Calculations on a neutral Ge vacancy (site 2 of 3) in tetragonal Au3Ge4La2Ni (P-4m2) (30-atom supercell, elemental reference states) with GAM (remark: doubtful: it includes the strain energy of another functional's geometry) yield a defect formation energy of 0.03 eV. Calculations on a neutral Sn interstitial in monoclinic Hf2Se5SnTe (Cm) (27-atom supercell, elemental reference states) with optB88-vdW (remark: doubtful: it includes the strain energy of another functional's geometry) yield a defect formation energy of -0.09 eV. Calculations on a neutral Zn vacancy (site 4 of 6) in trigonal SSe2Zn3 (P3m1) (36-atom supercell, elemental reference states) with r2SCAN+D4 yield a defect formation energy of 4.32 eV. With MS-B86bl, we obtain for the neutral C interstitial in orthorhombic Mo13Nb3 (Amm2) (in the molybdenum-rich limit, using a cell of 32 atoms) (remark: doubtful: it includes the strain energy of another functional's geometry) a defect formation energy of 1.26 eV. With PBEsol, we obtain for a neutral Si vacancy in NbMoSi (Pnma) (24-atom cell, from the pure elements) a defect formation energy of 3.31 eV. Calculations on a neutral Al vacancy in tetragonal Al2GaY (P4/mmm) (32-atom supercell, elemental reference states) with PET-OMat-S (machine-learned potential) yield a defect formation energy of 0.94 eV. Calculations on a neutral Se vacancy (site 3 of 3) in trigonal ordered GaTe0.5Se0.5 (P3m1) (36-atom supercell, elemental reference states) with PET-OMat-S+D3(BJ) (machine-learned potential) yield a defect formation energy of 3.03 eV. With optB88-vdW, we obtain for a neutral Te vacancy (site 2 of 3) in Zn8S3Se2Te3 (Pm) (32-atom cell, from the pure elements) (remark: doubtful: it includes the strain energy of another functional's geometry) a defect formation energy of 2.02 eV. Calculations on a neutral Sc interstitial in hexagonal Bi3Ga3Sc10 (P-62m) (32-atom supercell, elemental reference states) with PBEsol yield a defect formation energy of 1.89 eV. With r2SCAN, we obtain for a neutral Au vacancy (7-fold site) in monoclinic Au4In2Sb (P21/m) (28-atom supercell, elemental reference states) a defect formation energy of 0.71 eV. Calculations on a neutral Br interstitial in Cs2AuBr7 (I4/mmm) (30-atom cell, from the pure elements) with LDA (remark: doubtful: it includes the strain energy of another functional's geometry) yield a defect formation energy of -0.20 eV. Calculations on a neutral Al vacancy in Ag2AlTe3 (Cc) (36-atom cell, from the pure elements) with HSE06 (remark: doubtful: it includes the strain energy of another functional's geometry) yield a defect formation energy of 2.98 eV. Calculations on a neutral Ga vacancy (site 2 of 5) in monoclinic ordered GaAs0.4Sb0.6 (Cm) (30-atom supercell, elemental reference states) with r2SCAN yield a defect formation energy of 3.05 eV. Calculations on a neutral Ta vacancy (next to 1 Al, 12 Cr and 3 Ta) in Ta3VCr7Al (P3m1) (36-atom cell, from the pure elements) with HSE06 (remark: doubtful: it includes the strain energy of another functional's geometry) yield a defect formation energy of 5.79 eV. With PBEsol, we obtain for a neutral Au vacancy in rhombohedral Au2BaIn (R-3m) (32-atom supercell, elemental reference states) a defect formation energy of 0.70 eV. Calculations on a neutral Pt vacancy (site 1 of 3) in orthorhombic Ba2Ga4Pt5 (Fmmm) (33-atom supercell, elemental reference states) with HSE06 (remark: doubtful: it includes the strain energy of another functional's geometry) yield a defect formation energy of 2.34 eV.